formula, system, method, remark, "ε_occ(H) − E_CBM, q = -1 [eV]"
H at an interstitial site in amorphous In-Ga oxide (In:Ga = 2:1 at. ratio), mean value over the sites, HSE06, "a learned potential made the glass; probably too shallow; leaves out levels buried in the valence band, so may be too shallow", -1.92
H at an interstitial site in amorphous Ga-Zn oxide (Ga:Zn = 2:1 at. ratio), "average of 6 sites, each surrounded by 1 Ga + 1 Zn", HSE06, a learned potential made the glass; probably too shallow; leaves out levels buried in the valence band, -2.53
H interstitial in amorphous InGaZnO4 (cooling rate 270 K/ps), mean value over the sites, HISS, "a learned potential made the glass; leaves out levels buried in the valence band, so may be too shallow", -2.82